First-principles data

With DFT-LDA, we obtain for orthorhombic Hf₃Nb₄ (Fmm2, no. 42) an electronic DOS in a window of about ±0.2 eV centered on the Fermi energy of 1.532 states/eV per atom.
With SCAN, we obtain for AgGaOSe (R3m) an electronic DOS in a window of about ±0.2 eV centered on the Fermi energy of 0.220 states/eV per atom and an average band velocity magnitude at E_F of 4.062 10⁵ m/s.
Calculations on tetragonal Ca₂HfMnBi₄ (P4̄m2, no. 115) (-0.75% equibiaxial strain in (001)) with DFT (PBEsol) yield an electronic DOS in a window of about ±0.2 eV centered on the Fermi energy of 0.501 states/eV per atom, a spin polarisation in the vicinity of the Fermi level of -58.05 %, a maximum spin magnetic moment on a single atom of 3.354 μ_B, a strain energy per atom of 0.966 meV per atom and an avg. in-plane stress (+ = tension) of -0.754 GPa.
With DFT (PBE), we obtain for delta-tantalum nitride (Fm3̄m, no. 225) (remark: doubtful) an electronic DOS in a window of about ±0.2 eV centered on the Fermi energy of 0.383 states/eV per atom.
With AM05, we obtain for tetragonal Sr₂TiRuO₆ (I4/m, no. 87) (+1.6% equibiaxial strain in (001)) an electronic DOS in a window of about ±0.2 eV centered on the Fermi energy of 0.339 states/eV per atom, a spin polarisation in the vicinity of the Fermi level of -31.33 % and a maximum spin magnetic moment on a single atom of 1.273 μ_B.
With SCAN, we obtain for Heusler MnNi₂Ge (Fm3̄m, no. 225) (external pressure of 5 GPa) an electronic DOS in a window of about ±0.2 eV centered on the Fermi energy of 0.521 states/eV per atom, an average band velocity magnitude at E_F of 5.174 10⁵ m/s, a spin polarisation in the vicinity of the Fermi level of -18.36 % and a maximum spin magnetic moment on a single atom of 3.748 μ_B.
With r2SCAN meta-GGA, we obtain for hexagonal WTaSe₂Te₂ (P6̄m2, no. 187) an electronic DOS in a window of about ±0.2 eV centered on the Fermi energy of 0.498 states/eV per atom.
Calculations on a freestanding sheet of TaWS₂Se₂ (uniaxial strain ε_yy = +1.6%, y in-plane and ⊥ shortest lattice vector) with r2SCAN meta-GGA yield an electronic DOS in a window of about ±0.2 eV centered on the Fermi energy of 0.387 states/eV per atom, a strain energy per atom of 2.716 meV per atom and a 2D uniaxial stress σ (positive in tension) of 1.808 N/m.
With DFT (PBEsol), we obtain for monoclinic OsFeSb₃As (Pm, no. 6) (-1.5% uniaxial strain parallel to [010]) (remark: doubtful) an electronic DOS in a window of about ±0.2 eV centered on the Fermi energy of 0.246 states/eV per atom.
Calculations on tetragonal TaHfC₂ (P4/mmm, no. 123) (keeping the TaNbC₂ lattice) with DFT (PBE) yield an electronic DOS in a window of about ±0.2 eV centered on the Fermi energy of 0.257 states/eV per atom and an average band velocity magnitude at E_F of 8.203 10⁵ m/s.
With rev-vdW-DF2, we obtain for hexagonal FeVN₂Cl₂ (P6̄m2, no. 187) an electronic DOS in a window of about ±0.2 eV centered on the Fermi energy of 0.443 states/eV per atom, a spin polarisation in the vicinity of the Fermi level of 17.72 % and a maximum spin magnetic moment on a single atom of 3.401 μ_B.
Calculations on MoNbN (P3m1) (on the lattice of TaNbN) with DFT (PBE) yield an electronic DOS in a window of about ±0.2 eV centered on the Fermi energy of 0.705 states/eV per atom and an average band velocity magnitude at E_F of 5.081 10⁵ m/s.
Calculations on a sheet of TiVZrS6 with DFT (PBEsol) yield an electronic DOS in a window of about ±0.2 eV centered on the Fermi energy of 0.497 states/eV per atom, a spin polarisation in the vicinity of the Fermi level of 39.33 % and a maximum spin magnetic moment on a single atom of 0.483 μ_B.
Calculations on orthorhombic WTiO₄ (Cmmm, no. 65) (+1% equibiaxial strain in (010)) with DFT-LDA yield an electronic DOS in a window of about ±0.2 eV centered on the Fermi energy of 0.646 states/eV per atom.
Calculations on tetragonal NbRu₂Al (P4/mmm, no. 123) ([110], [001] shear strain component = +6.75%) with revPBE yield an electronic DOS in a window of about ±0.2 eV centered on the Fermi energy of 0.338 states/eV per atom, an average band velocity magnitude at E_F of 3.877 10⁵ m/s, a strain energy per atom of 21.02 meV per atom and a shearing stress (τ) of 6.701 GPa.
Calculations on hexagonal Zr₆FeTe₂ (P6̄2m, no. 189) (-1.5% uniaxial strain parallel to [11̄00]) with DFT (PBE) yield an electronic DOS in a window of about ±0.2 eV centered on the Fermi energy of 0.870 states/eV per atom.